| formula | space group | functional | bulk modulus [GPa] |
|---|---|---|---|
| Li2ScO2F | P-3m1 | r²SCAN | 99 |
| Co5Ni2Pt5 | P2_1/m, No. 11 | r²SCAN | 217 |